Computed values

monoclinic lithium aluminium oxide [C2/m]; r2SCAN; calculated least direct gap 6.15 eV
matlockite-type strontium bromide fluoride [P4/nmm]; HSE06; calculated least direct gap 6.46 eV
orthorhombic Ga3PSe3 [C2221]; r2SCAN; calculated least direct gap 1.59 eV
tetragonal Gd3Bi3O8Cl2 [P4mm]; PBE; calculated least direct gap 1.56 eV